Computed values

At the r2SCAN+D4 level, Si(CN2)2 [Pn-3m] shows a calculated minimum direct band gap of 4.84 eV.
According to DFT-HSE06, BaSnS2 [P21/c] has a calculated minimum direct band gap of 2.44 eV and a calculated energy gap including spin-orbit interaction of 2.31 eV. Experiment gives BaSnS2 (P21/c) a band gap of 2.4 eV (monoclinic).
At the DFT-HSE06 level, RbSbF₆ (rubidium hexafluoroantimonate) [R-3] shows a calculated minimum direct band gap of 7.84 eV.
At the DFT-HSE06 level, elpasolite Cs₂KLuF₆ shows a calculated minimum direct band gap of 8.50 eV.
According to DFT-r2SCAN, Li₈B₁₈O [C2/m] has a calculated minimum direct band gap of 1.22 eV.
At the DFT-HSE06 level, Mg₂NbN₃ [Cc] shows a calculated minimum direct band gap of 2.61 eV.
According to DFT-HSE06, Tl2PtCl6 [Fm-3m] has a calculated minimum direct band gap of 2.59 eV.
According to DFT-r2SCAN, CsB(OH)₄ [P42₁2] (ISPIN = 1) has a calculated minimum direct band gap of 5.91 eV.